Simulation summary

Within DFT-r2SCAN, the (01-2) surface of BaGa2SiSe6 in P1 is found to have a specific surface energy of 0.5 J m-2.
The (101) surface of AgReO4 in I41/a was studied in r2SCAN+rVV10, where its specific surface energy equals 0.4 J m-2.
Within r2SCAN+U, the (0001) surface of Cs4ZnP2 in R-3m is found to have a specific surface energy of 0.1 J m-2.
Within DFT-r2SCAN, the (032) surface of Li2ZnGeO4 in Pc (remark: may be polar) is found to have a specific surface energy of 1.0 J m-2.
Within DFT-r2SCAN, the (111) surface of cubic rubidium potassium aluminum fluoride (Rb2KAlF6) in Fm-3m, No. 225 is found to have a specific surface energy of 0.4 J m-2.
Within DFT-r2SCAN, the (10-11) surface of skutterudite Sn3Ir2S3 in R-3 (another cut) (remark: may be polar) is found to have a specific surface energy of 1.0 J m-2.
Within r2SCAN+rVV10, the (012) surface of monoclinic tantalum nickel arsenide (Ta2NiAs) in P21/m, No. 11 (no spin) is found to have a specific surface energy of 2.2 J m-2.
Within r2SCAN+rVV10, the (0001) hexagonal Dy-Sc compound Dy2Sc surface in P63/mmc, No. 194 is found to have a specific surface energy of 1.2 J m-2.
Within r2SCAN+rVV10, the (01-11) surface of In2Sb4Se9 in P-3c1 is found to have a specific surface energy of 0.3 J m-2.
The (001) surface of Ba3MoO6 in P21/c was studied in r2SCAN+U, where its specific surface energy equals 0.6 J m-2.
Within DFT-r2SCAN, the (01-12) surface of rhombohedral manganese tungsten oxide (Mn3WO6) in R-3, No. 148 is found to have a specific surface energy of 0.9 J m-2.
Within r2SCAN+rVV10, the (010) surface of orthorhombic strontium hafnium titanium oxide (Sr4HfTi3O12) in Cmmm, No. 65 is found to have a specific surface energy of 1.4 J m-2.
The (013) surface of Bi4O4Se3 in Amm2 was studied in r2SCAN+rVV10, where its specific surface energy equals 0.7 J m-2.
Within DFT-r2SCAN, the (010) surface of monoclinic vanadium tungsten oxide (V2WO8) in Cm, No. 8 is found to have a specific surface energy of 0.8 J m-2.
Within DFT-r2SCAN, the (11-2) monoclinic Sr4GeN4 surface in P21/c, No. 14 is found to have a specific surface energy of 0.8 J m-2.
Within DFT-r2SCAN, the (103) tetragonal Sc-Ga-Bi compound Sc5Ga2Bi surface in I4/mcm, No. 140 is found to have a specific surface energy of 1.2 J m-2.
the (10-10) hexagonal Sc-Hf compound ScHf surface in P-6m2, No. 187 was studied in DFT-r2SCAN, where its specific surface energy equals 1.6 J m-2.
the (001) monoclinic Fe-Ga compound Fe6Ga5 surface in C2/m, No. 12 was studied in DFT-r2SCAN, where its specific surface energy equals 1.6 J m-2.
the (111) orthorhombic La2SbS5 surface in Pbam, No. 55 was studied in DFT-r2SCAN, where its specific surface energy equals 0.6 J m-2.
The (10-14) surface of rhombohedral calcium tantalum nitride (CaTaN2) in R-3m, No. 166 was studied in DFT-r2SCAN, where its specific surface energy equals 1.0 J m-2.
Within DFT-r2SCAN, the (20-23) B8 BaO surface is found to have a specific surface energy of 0.7 J m-2.
the (100) orthorhombic Ti-Ta-Mo compound TiTa6Mo5 surface in Cmmm, No. 65 was studied in r2SCAN+rVV10, where its specific surface energy equals 3.0 J m-2.
Within DFT-PBEsol, the (111) surface of NiSi2 in Fm-3m (no spin) is found to have a specific surface energy of 1.2 J m-2.
The (100) surface of Ag5Au4Zn2 in P2/m was studied in DFT-r2SCAN, where its specific surface energy equals 0.8 J m-2.
The (111) surface of Dy2Fe15Co2C in C2/m was studied in DFT-r2SCAN, where its specific surface energy equals 2.1 J m-2.
Within DFT-r2SCAN, the (210) double perovskite Ba2MgWO6 surface in Fm-3m, No. 225 is found to have a specific surface energy of 1.2 J m-2.
The (21-30) surface of HfRuGa in P-62m was studied in DFT-r2SCAN, where its specific surface energy equals 2.0 J m-2.
Within DFT-r2SCAN, the (116) tetragonal Zr-Zn compound Zr2Zn surface in I4/mmm, No. 139 is found to have a specific surface energy of 1.8 J m-2.
Within DFT-r2SCAN, the (321) CuAl2-type Fe2B surface is found to have a specific surface energy of 2.9 J m-2.
Within DFT-r2SCAN, the (20-1) monoclinic Cu2HgGeTeSe3 surface in Cm, No. 8 is found to have a specific surface energy of 0.4 J m-2.
Within DFT-r2SCAN, the (210) surface of BaSrDySbO6 in F-43m is found to have a specific surface energy of 1.5 J m-2.
Within r2SCAN+rVV10, the (0001) surface of trigonal calcium zinc arsenide (CaZn2As2) in P-3m1, No. 164 is found to have a specific surface energy of 0.7 J m-2.